Calculated properties

* gadolinium orthovanadate in I41/a: r²SCAN max. atomic-sphere spin moment m_s 6.89 μ_B
* SrCoRhO6 in P1: r2SCAN+U max. atomic-sphere spin moment m_s 1.05 μ_B
* Y6MnSn2S14 in P3: r²SCAN max. atomic-sphere spin moment m_s 4.24 μ_B
* LiAc3Co2O9 in P-3m1: r2SCAN+U max. atomic-sphere spin moment m_s 1.03 μ_B
* MoMnPd4 in P4/mmm: r²SCAN max. atomic-sphere spin moment m_s 4.04 μ_B
* BaZnMnTe3 in Cmcm: r2SCAN+rVV10 max. atomic-sphere spin moment m_s 4.52 μ_B, average spin splitting in the highest 1 eV of occupied states 0.022 eV, mean spin splitting ⟨ΔE_s⟩ of the empty bands (lowest 1 eV) 0.024 eV, E(best non-AM order) − E(best AM order) -0.3 meV per magnetic atom
* Rb2Li2PuTe4 in C2/m: r2SCAN+rVV10 max. atomic-sphere spin moment m_s 4.57 μ_B
* Mn3Ti3Sn2O16 in Cm: r2SCAN+U max. atomic-sphere spin moment m_s 2.64 μ_B
* CrMo2Te4Se2 in R3m: r2SCAN+rVV10 max. atomic-sphere spin moment m_s 2.45 μ_B
* Pd2AuF8 in C2/m: r²SCAN max. atomic-sphere spin moment m_s 0.52 μ_B
* LaMnFeP2 in I-4m2: r²SCAN max. atomic-sphere spin moment m_s 3.09 μ_B
* CaMg14CoO16 in Pmmm: r2SCAN+U max. atomic-sphere spin moment m_s 2.55 μ_B
* NiMn2Te3 in P21/m: r2SCAN+rVV10 max. atomic-sphere spin moment m_s 4.06 μ_B
* MgCo4O8 in C2: r2SCAN+U max. atomic-sphere spin moment m_s 1.04 μ_B, E(best non-AM order) − E(best AM order) -2.3 meV per magnetic atom
* Cs2InPuBr6 in P21/c: r2SCAN+U max. atomic-sphere spin moment m_s 4.81 μ_B, E(best non-AM order) − E(best AM order) -1.5 meV per magnetic atom
* La3Co4 in Immm: r²SCAN max. atomic-sphere spin moment m_s 1.65 μ_B
* Gd2GeO4(CO3) in P-1: r²SCAN max. atomic-sphere spin moment m_s 6.88 μ_B
* USnBr6 in P-1: r2SCAN+rVV10 max. atomic-sphere spin moment m_s 1.96 μ_B
* Cr2RhC in R-3m: r²SCAN max. atomic-sphere spin moment m_s 1.70 μ_B
* ordered Zr1.5Ti0.5Ga in Cmmm: r²SCAN max. atomic-sphere spin moment m_s 1.27 μ_B
* Cr2Pd6Pt in Fmmm: r²SCAN max. atomic-sphere spin moment m_s 3.16 μ_B
* LiFeAs in P4/nmm: r²SCAN max. atomic-sphere spin moment m_s 2.82 μ_B
* FeVTe2 in P21/c: r2SCAN+rVV10 max. atomic-sphere spin moment m_s 2.90 μ_B, E(best non-AM order) − E(best AM order) -171 meV per magnetic atom
* Sc8Ni2Al in C2/m: r²SCAN max. atomic-sphere spin moment m_s 0.41 μ_B
* Ti2V2Ru in I4/mmm: r²SCAN max. atomic-sphere spin moment m_s 1.52 μ_B
* CuNb2O6 in C2/m: r2SCAN+U max. atomic-sphere spin moment m_s 0.73 μ_B
* PuHIBr in R3m: r2SCAN+rVV10 max. atomic-sphere spin moment m_s 4.38 μ_B
* Zr2V6Sb9 in P4/nmm: r²SCAN max. atomic-sphere spin moment m_s 1.74 μ_B, average spin splitting in the highest 1 eV of occupied states 0.026 eV, mean spin splitting ⟨ΔE_s⟩ of the empty bands (lowest 1 eV) 0.021 eV, E(best non-AM order) − E(best AM order) -8.7 meV per magnetic atom
* Bi3WO7 in C2: r2SCAN+U max. atomic-sphere spin moment m_s 0.38 μ_B, E(best non-AM order) − E(best AM order) -20 meV per magnetic atom
* NiAsO3 in P1: r2SCAN+U max. atomic-sphere spin moment m_s 1.71 μ_B
* MnFe2 in C2/m: r²SCAN max. atomic-sphere spin moment m_s 3.28 μ_B
* CrPd6Sn in P4/mmm: r²SCAN max. atomic-sphere spin moment m_s 3.40 μ_B